formula & space group & case & theory & workfunction [eV] \\
\hline
MoSi & P213 & (110) surface & r2SCAN & 4.85 \\
tetragonal Ti$_2$V$_3$H (titanium vanadium hydride) & I$\bar{4}$m2 & (001) slab & r2SCAN & 3.91 \\
tetragonal BiZr$_2$O$_2$ (bismuth zirconium oxide) & I4/mmm & (001) slab & r2SCAN & 5.07 \\
tetragonal Fe$_5$Ga$_2$Al intermetallic & I4/mmm & (116) slab & r2SCAN & 4.50 \\
orthorhombic V$_3$CoNi$_2$Si$_3$ (vanadium cobalt nickel silicide) & Pnma & (010) slab & r2SCAN & 4.62 \\
tetragonal Ta$_2$RuSi (tantalum ruthenium silicide) & P4$_2$/n & (100) slab & r2SCAN & 4.54 \\
orthorhombic YCoGe$_2$ (yttrium cobalt germanide) & Cmcm & (131) slab, spin polarization neglected & r2SCAN & 4.13 \\
Cs2SbBrCl5 & I41/amd & (110) surface & r2SCAN & 5.41 \\
rhombohedral Sr$_2$NiPd$_3$ intermetallic & R$\bar{3}$m & (0001) slab, spin polarization neglected & r2SCAN & 2.45 \\
tetragonal pentamolybdenum trisilicide & - & (211) slab & r2SCAN & 4.56 \\
tetragonal tungsten digermanide & I4/mmm & (103) slab & r2SCAN & 4.45 \\
cubic HfMn$_3$Rh$_4$ intermetallic & Im$\bar{3}$m & (211) slab & r2SCAN & 4.17 \\
cubic Nb$_6$WBi intermetallic & Pm$\bar{3}$ & (312) slab & r2SCAN & 3.82 \\
orthorhombic ReCoB (rhenium cobalt boride) & Pnma & (011) slab, spin polarization neglected & r2SCAN & 5.20 \\
MgVMo3N6 & P6322 & (11-20) surface & PBEsol & 3.93 \\
hexagonal Sc$_2$VFe$_3$ intermetallic & P6$_3$/mmc & (10$\bar{1}$1) slab & r2SCAN & 3.19 \\